DFT results

Formula & Symmetry & System & Method & Remark & Result \\
\hline
kesterite Cu$_{2}$HgSe$_{4}$Sn & - & - & PBEsol+D3(BJ) & - & lowest optical phonon at the zone centre (negative if imaginary) 30.53 cm⁻¹ \\
S$_{2}$SeY$_{4}$ & R$\bar{3}$m & - & GGA-PBEsol & - & lowest optical phonon at the zone centre (negative if imaginary) 65.82 cm⁻¹ \\
C$_{4}$HfOZr$_{4}$ & I4/mmm & - & SevenNet-l3i5 (machine-learned potential) & - & lowest optical phonon at the zone centre (negative if imaginary) 76.50 cm⁻¹ \\
LaYO3 & P3m1 & - & MACE-MPA-0 (machine-learned potential) & - & lowest optical phonon at the zone centre (negative if imaginary) 106.8 cm⁻¹ \\
LiScO2 & R-3m & - & r2SCAN+D3(BJ) & - & lowest optical phonon at the zone centre (negative if imaginary) -145.7 cm⁻¹; mean electronic relative permittivity 3.456; long-wavelength refractive index (mean over directions) 1.859; birefringence (extraordinary less ordinary index) -0.271 \\
Na$_{2}$O$_{6}$SeZr & R$\bar{3}$ & - & MACE-MPA-0 (machine-learned potential) & - & lowest optical phonon at the zone centre (negative if imaginary) 59.41 cm⁻¹ \\
MnFe6 & C2/m & - & MACE-MPA-0 (machine-learned potential) & not the ground state & lowest optical phonon at the zone centre (negative if imaginary) 97.12 cm⁻¹ \\
Nb$_{2}$Ru$_{5}$Ta$_{2}$ & Immm & - & PET-OMat-S (machine-learned potential) & - & lowest optical phonon at the zone centre (negative if imaginary) 90.18 cm⁻¹ \\
C12H11Cl3CoN6 & P-1 & at 1 GPa & rVV10 & - & lowest optical phonon at the zone centre (negative if imaginary) 16.08 cm⁻¹ \\
Al$_{4}$CuGe$_{2}$Sc & R$\bar{3}$m & - & PET-OMat-S (machine-learned potential) & - & lowest optical phonon at the zone centre (negative if imaginary) 75.61 cm⁻¹ \\
AlCoRh & F$\bar{4}$3m & - & PET-OMat-S (machine-learned potential) & - & lowest optical phonon at the zone centre (negative if imaginary) 183.2 cm⁻¹ \\
CsTmO2 & R-3m & - & GGA-PBEsol & - & lowest optical phonon at the zone centre (negative if imaginary) 48.54 cm⁻¹ \\
CaCoNiGe2 & P42/mmc & - & MACE-MPA-0 (machine-learned potential) & - & lowest optical phonon at the zone centre (negative if imaginary) 68.25 cm⁻¹ \\
CoH$_{6}$LiPb & P3m1 & - & MACE-MPA-0 (machine-learned potential) & - & lowest optical phonon at the zone centre (negative if imaginary) 51.38 cm⁻¹ \\
La$_{2}$Mg$_{2}$PSb$_{2}$ & I4/mmm & - & MACE-MPA-0 (machine-learned potential) & - & lowest optical phonon at the zone centre (negative if imaginary) -69.45 cm⁻¹ \\
Ca2In3MnS8 & R-3m & - & SevenNet-l3i5 (machine-learned potential) & - & lowest optical phonon at the zone centre (negative if imaginary) 47.37 cm⁻¹ \\